Simulation summary

Task: estimate the r2SCAN result for tantalum mononitride (space group P$\bar{6}$m2, no. 187) (structure type WC, [2$\bar{1}$$\bar{1}$0] tensile test at a constant 4 GPa confining pressure, otherwise relaxed, stress and strain zeroed after hydrostatic loading).
Answer: d(Ta–N) of the most stretched bond at tensile strain ε = 0% 2.218 angstrom, d(Ta–N) of the most stretched bond at tensile strain ε = 1% 2.225 angstrom, d(Ta–N) of the most stretched bond at tensile strain ε = 2.5% 2.235 angstrom, d(Ta–N) of the most stretched bond at tensile strain ε = 5% 2.254 angstrom, d(Ta–N) of the most stretched bond at tensile strain ε = 7.5% 2.273 angstrom and d(Ta–N) of the most stretched bond at tensile strain ε = 10% 2.293 angstrom